We ran r²SCAN on HSE06 geometries on the C-C pair (C_Si–C_i) in Si (charge -1, spin 1/2, about C2v symmetry, nucleus: C with 1 C at 1.44 Å and 2 Si at 1.85 Å, part of the defect, 1.44 Å from the atom with the most spin) and found that its atomic spin population (Voronoi partitioning) is 0.025 electrons.

When a Si self-interstitial (Si_i) in α-quartz SiO2 (charge +1, spin 1/2, about C1 symmetry, nucleus: Si with 3 O at 1.59 to 1.62 Å and 1 Si at 2.30 Å, 2.3 Å from the atom with the most spin) is calculated with r²SCAN on HSE06 geometries (remark: the state is in doubt), the atomic spin population (Voronoi partitioning) is 0.136 electrons.